Calculated properties

With HSE06, we obtain for a barium–lanthanum defect pair (Ba_Hf–La_Hf) in baddeleyite-type hafnium dioxide (remark: the host may rearrange around Ba_Hf–La_Hf(0); the host may rearrange around Ba_Hf(0)) an E_bind for neutral pair from neutral constituents (positive if bound) of 0.37 eV. With r2SCAN, we obtain for a carbon–titanium defect pair (C_O–Ti_Zr) in m-zirconium oxide an E_bind for C_O[2+] + Ti_Zr[0] → (C_O–Ti_Zr)[2+] (positive if bound) of 1.38 eV and an E_bind for C_O[2-] + Ti_Zr[0] → (C_O–Ti_Zr)[2-] (positive if bound) of 0.51 eV.